| compound | space group | case | functional | remark | result |
|---|---|---|---|---|---|
| (0001) LaF3 surface | - | ligand transfer F* + In(CH3)3 → CH3* + InF(CH3)2, which hands CH3 to a top La atom (originally bonded to 9 F), cell area 1.33 nm² | r2SCAN+rVV10 | this method missed its lab check on barriers; a higher saddle may lie on the way; no saddle was found | effective activation energy E_a,eff (largest uphill climb from any state to a later one, desorption included) 2.73 eV |
| amorphous SiO2 with 4.1 OH per nm² | - | reaction Ru(acac)2(CO)2 → Ru(acac)2(CO)* + CO (Ru(acac)2(CO)2 = bis(acetylacetonato)dicarbonylruthenium) at a full inhibitor layer of acetic acid (bound by AcOH + OH* → C2H3O2* + H2O; 3.4 per nm²), 1.45 nm² cell | r2SCAN+rVV10 | not checked against measurements; one patch of a glass that a learned potential made; the slab has a lower form | energy of the adsorbed products relative to the separated reactants 1.03 eV |
| corundum (Al2O3) | - | substitutional Pt on the Al site, charge +1, atom: O with 3 Al at 1.89 to 2.06 Å and 1 Pt at 2.00 Å, 2.0 Å from the defect | HSE06 ΔSCF on r2SCAN geometries | such values missed their lab check | O 1s binding energy shift with respect to the pristine bulk 1.02 eV |
| Si(100)-(2×1), with one OH and one H on each dimer, and every OH on the same side of the row | - | reaction O-H* + ZrCl4 → O-ZrCl3* + HCl (first ligand exchange), 1.18 nm² cell | transition-state theory on HSE06-D3(BJ)//r2SCAN+rVV10 | r2SCAN+rVV10 missed its lab check on barriers | log10(k_f/s⁻¹) at 100 °C starting from the adsorbed pre-reaction complex 4.6; log10(k_f/s⁻¹) at 200 °C starting from the adsorbed pre-reaction complex 6.3; log10(k_f/s⁻¹) at 300 °C starting from the adsorbed pre-reaction complex 7.5; log10(k_f/s⁻¹) at 400 °C starting from the adsorbed pre-reaction complex 8.3 |
| Al7InN8 | Cm, No. 8 | substitutional Si on the In site, chemically ordered alloy, elemental reservoirs (Δμ_i = 0 for all species) | hybrid DFT (HSE06) | not checked against measurements | defect formation energy E^f for a mid-gap Fermi level -3.68 eV; favored charge state for the Fermi level at the gap center 1 e; formation energy (charge +1, Fermi level at VBM) -5.95 eV |
| one Al atom on free-standing pristine monolayer GaS | - | - | rev-vdW-DF2 on r2SCAN+rVV10 geometries | the same calculation in r2SCAN+rVV10 missed its lab check | depth of the deepest binding site below the free-atom energy (positive if bound) 1.00 eV; saddle-point energy for passing through, measured from the free-atom limit 0.62 eV |
| Σ65 (11 3 0)[001] symmetric tilt grain boundary in bcc Ta | - | - | DFT (r2SCAN) | - | radius of the largest interstitial hole, to the nearest nucleus 2.34 Å |
| elementary step CH2C* + * → CH2* + C* on Ru(10-11) | - | - | rev-vdW-DF2 | - | length of the breaking C-C bond at the TS 1.96 Å; TS imaginary mode frequency with a frozen slab (absolute value) 432 cm-1; q_Bader(ads) at the TS -0.90 e; ZPE(TS) − ZPE(reactant state) -0.11 eV |
| an isolated pair of neutral O and Cd atoms | - | lowest electronic state found, head-on collision, by centre-of-mass energy | scalar-relativistic r2SCAN | not checked against measurements | distance of closest approach at 1000 eV 0.4594 Å; distance of closest approach at 3000 eV 0.2972 Å |
| gas-phase DI channel e⁻ + CFBr2 → 2e⁻ + CBr2⁺ + F | - | - | CCSD(T)//ωB97X-D3(BJ) | not checked against measurements | thermodynamic threshold (T = 0 K) 12.96 eV |
| HfN | Fm-3m, No. 225 | vacancy-assisted Ag migration, substitutional on the N site, paired with V_N | PBEsol on r2SCAN geometries | the same calculation in r2SCAN missed its lab check | activation energy of diffusion at a fixed vacancy concentration 3.20 eV |
| gas-phase dissociative ionization e⁻ + MoO2Cl2(NMe3) → MoO2Cl(NMe3) + Cl⁺ + 2 e⁻ | - | - | B2GP-PLYP-D3(BJ)//ωB97X-D3(BJ) | not checked against measurements | thermodynamic threshold (T = 0 K) 16.41 eV |
| low-density amorphous structure of InGaZnO4 at 5.53 grams per cubic centimetre | - | In atom (neighbours O at 2.01, 2.11, 2.17, 2.19 and 2.20 Å; nearest metal In at 3.13 Å; 2.55 Å from the defect) at interstitial H (charge +1; as a hydroxyl; nearest metals In at 2.5 Å, Zn at 2.6 Å, In at 2.6 Å, Zn at 2.7 Å and Ga at 2.9 Å) | r2SCAN ΔSCF | not checked against measurements; a learned potential made the glass; includes a lasting rearrangement of the glass; without the cell's charged background, about 0.2 eV higher per unit of positive charge | core-electron binding energy shift ΔCEBE of In 3d from the In mean in the defect-free film 0.23 eV |
| the reaction SiHOC(CH3)(CHC(CH3)(O))* → acac* + SiH* on Mo(321) | - | acac: acetylacetonate | optB88-vdW//rev-vdW-DF2 | the same calculation in rev-vdW-DF2 missed its lab check; no saddle, as the path falls straight to the products; the top lies below the separated reactants or products | forward barrier on the proposed reaction coordinate, measured from the adsorbed reactant -0.12 eV |
| porous organosilicate glass (SiCOH) with two methyl groups to three Si (modelled as Si27C18O45H54) | - | reaction Si-O + H2O → Si-OH + H-O of one molecule with one Si-O bond, at one 1.63 Å bond picked for a low product, with the attacked Si bonded to 3 O and 1 C, and the leaving O to 2 Si at an angle of 160° to the bond | r2SCAN on r2SCAN+rVV10 geometries | the same calculation in r2SCAN+rVV10 missed its lab check on reaction energies; the glass is a bond-switching model | reaction energy relative to the gas-phase molecule and the pristine glass (negative = exothermic) -0.33 eV |
| F on O's site in amorphous In-Ga-Zn oxide (In:Ga:Zn = 2:1:1) | - | at an O site originally bonded to Ga at 1.83 Å, Ga at 1.84 Å, Zn at 2.03 Å | hybrid DFT (HSE06) | a learned potential made the glass; not checked against measurements; one site in one model | reaction energy E_r for occupying the vacant O site from ½F2 (charge state going from 0 to +1, electron chemical potential at the CBM, negative if downhill) -4.60 eV; reaction energy E_r for occupying the vacant O site from ½F2 (charge state going from +2 to +1, electron chemical potential at the CBM, negative if downhill) -3.81 eV |
| gaseous AlMe2(OSiH3) | - | name: dimethyl(siloxo)aluminium | binary-encounter-Bethe (BEB) theory on Hartree-Fock orbitals with an ωB97M-V threshold | not checked against measurements | total electron impact ionisation cross-section at 10 eV 0.00972 Å²; total electron impact ionisation cross-section at 12 eV 0.296 Å²; total electron impact ionisation cross-section at 15 eV 1.48 Å²; total electron impact ionisation cross-section at 20 eV 4.86 Å²; total electron impact ionisation cross-section at 30 eV 9.58 Å²; total electron impact ionisation cross-section at 50 eV 13.2 Å² |
| [CrO2F2]⁰(aq) | - | singlet with a tetrahedral ligand arrangement | B3LYP-D4/C-PCM with no outer waters | - | harmonic wavenumber of the highest-frequency mode 1101 cm-1 |
| vacuum-separated Hf0.5Zr0.5O2 (-101) slab containing 8 cation layers and constructed from the monoclinic structure (space group P21/c) | - | Hf/Zr alternating plane by plane, after adsorption of 1 HCl per side per 35 Å² cell | r2SCAN+rVV10 | not checked against measurements; sensitive to the arrangement of H; the k-mesh can miss a band edge | E_ea relative to the bulk conduction-band edge (mean of both sides) 3.84 eV |
| reaction [ScF2(H2O)4]⁺ + F⁻ ⇌ [ScF3(H2O)3] + H2O in aqueous solution | - | - | PBE0-D3(BJ)/SMD//B3LYP-D4 with no outer waters | the same calculation in ωB97M-V/SMD missed its lab check; the method's mean absolute error on like measurements is 8.8 log units | lg K for complex formation at 25 °C 19.0 |
| HfCp(NMe2)3 adsorbed on fluorinated monoclinic HfO2(001), with 7.6 bridging F per nm² | - | non-dissociative adsorption, θ = 0.95 nm⁻² | r2SCAN+rVV10 | not checked against measurements; one of several forms of this termination; the surface is metastable, as it has a lower form | electronic adsorption energy ΔE_ads, exothermic negative -2.31 eV |
| lone indium adatom on suspended monolayer 1H-MoS2 with a molybdenum monovacancy | - | - | RPBE on r2SCAN+rVV10 geometries | the same calculation in r2SCAN+rVV10 missed its lab check | depth of the deepest binding site below the free-atom energy (positive if bound) 3.32 eV; saddle-point energy for passing through, measured from the free-atom limit -2.26 eV; energy at the most stable site relative to an adatom on the pristine sheet -2.65 eV; energy difference between the penetration transition state and an adatom on the pristine sheet, positive if the transition state is higher -1.59 eV |
| reaction Al(C2H5)3Cl* + ScCl2* → Al(C2H5)2Cl* + Sc(C2H5)Cl2* on the Al/Sc-terminated Al3Sc(111) surface | - | - | harmonic transition-state theory on r2SCAN+rVV10//rev-vdW-DF2 | the same calculation in rev-vdW-DF2 missed its lab check on barriers; the saddle is only one stage's, and another may be higher; DFT didn't follow the whole path | log10 of the site-normalized forward rate constant in s⁻¹ at unit coverages, 200 °C 10.0; log10 of the site-normalized forward rate constant in s⁻¹ at unit coverages, 300 °C 10.4; log10 of the site-normalized forward rate constant in s⁻¹ at unit coverages, 400 °C 10.7; log10 of the reverse reaction rate per site in s⁻¹ at unit coverages and 300 °C 2.7 |
| the reaction WF6* + Si* → WF5* + SiF* on Si-terminated tetragonal WSi2(112) | - | - | rev-vdW-DF2 | DFT didn't follow the whole path | W-F separation at the saddle point for the dissociating bond 1.91 Å; fluorine-silicon distance in the activated complex (bond being formed) 3.31 Å; TS imaginary mode frequency with a frozen slab (absolute value) 73 cm-1; q_Bader(ads) at the TS -0.72 e; ZPE(TS) − ZPE(reactant state) 0.01 eV |